Simulation summary

A (100) thin film of FLi2O2V (film thickness ~9 Å, plane indexed on the ordered lattice, Fe replacing the outermost V atoms) was studied in LDA, where its calculated band gap equals 0.0 eV.
the wurtzite BN(10-10) surface (film thickness 8.8 Å) was studied in RPBE, where its calculated band gap equals 3.8 eV. When bulk BN (hexagonal, P63/mmc) is measured, the band gap is 6.4 eV (approximate).
The (010) surface of HfPdSi (Pnma) (5.8 Å film) was studied in HSE06, where its calculated band gap equals 0.0 eV.
Within LDA, orthorhombic Ni3Pd (Pmmm, #47) is found to have a calculated band gap of 0.0 eV.
Within r2SCAN+rVV10, tetragonal NbO6Sr2Ti (P4/mmm, #123) is found to have a calculated band gap of 0.0 eV.
the orthorhombic AlGa4P5(100) surface (Imm2, #44) (film thickness 3.9 Å) was studied in PBE0@PBE, where its calculated band gap equals 3.4 eV.
A two-dimensional (2D) nanosheet of Pd3S5Se was studied in HSE06, where its calculated band gap equals 1.8 eV.
the orthorhombic LiO3Ta(010) surface (Cmcm, #63) (film thickness 7.5 Å) was studied in PBEsol, where its calculated band gap equals 0.0 eV. As measured, bulk LiO3Ta (R3c) has a band gap of 4.7 eV.
the orthorhombic GeSi(010) surface (Ama2, #40) (H-passivated thin film, t = 22.2 Å) was studied in PBE0@PBE, where its calculated band gap equals 1.9 eV. Experimentally, Si0.5Ge0.5 (alloy, amorphous) has an optical gap of 1.45 eV (film, hydrogenated a-Si,Ge:H, about 50 at.% Ge, glow discharge, Tauc plot).
Within HSE06, rhombohedral HgSe2Zn (R3m, #160) is found to have a calculated band gap of 0.7 eV.
Within optB86b-vdW, the (100) surface of Co2HfSi2 (I4/mmm) (5.6 Å film) is found to have a calculated band gap of 0.0 eV.
the rhombohedral CdPbTe2(11-20) surface (R-3m, #166) (film thickness 8.8 Å) was studied in HSE06, where its calculated band gap equals 1.1 eV.
Within HSE06, trigonal Al3As3In3P2Sb (P31m, #157) is found to have a calculated band gap of 1.6 eV.
the trigonal In2PSb(11-20) surface (P3m1, #156) (film thickness 4.4 Å) was studied in HSE06, where its calculated band gap equals 2.3 eV.
Within HSEsol, a (0001) thin film of Cu3Sn (film thickness ~8 Å) is found to have a calculated band gap of 0.0 eV.
Within HSE06@PBE, tetragonal γ-AlLiO2 is found to have a calculated band gap of 6.4 eV.
Within PBE, cubic F8Pb3Sn (Pm-3m, #221) is found to have a calculated band gap of 3.5 eV.
the zinc-blende BiGa(110) surface (film thickness 13.4 Å) was studied in PBE, where its calculated band gap equals 0.0 eV.
Within PBE, the orthorhombic Co9Cu(010) surface (Amm2, #38) (film thickness 6.3 Å) is found to have a calculated band gap of 0.0 eV.
brucite (H2MgO2) was studied in HSE06@PBE, where its calculated band gap equals 6.3 eV.
orthorhombic AlBN2 (Amm2, #38) was studied in HSE06@PBE, where its calculated band gap equals 4.3 eV.
Within PBE, the hexagonal MoRu3(0001) surface (P63/mmc, #194) (film thickness 6.5 Å) is found to have a calculated band gap of 0.0 eV.
The (010) surface of AlB2N3 (Cm) (6.6 Å film) was studied in PBE, where its calculated band gap equals 2.1 eV.
Y3ScCu4 (Im-3m) was studied in WC, where its calculated band gap equals 0.0 eV.